First-principles data

Co (cobalt metal) (Fm-3m), solute element Ag at the (111)-oriented free surface, unreconstructed stepped (332) surface, 11.3 Å wide terraces, close-packed B steps with triangular microfacets, decorated with one Ag adatom every 7.3 Å along the edge
functional: DFT (PBEsol)
Ag magnetic moment: 0.0 Bohr magnetons

Al (aluminium) (Fm-3m), Ag diffusing by the vacancy mechanism, occupying the Al lattice site, associated with a missing Al atom
functional: DFT (r2SCAN)
Ag magnetic moment in the lowest-energy configuration: 0 Bohr magnetons
relaxation volume Ω_rel of the lowest-energy state: -2.8 Å³
closest Ag-Al contact in the lowest-energy structure: 2.80 angstrom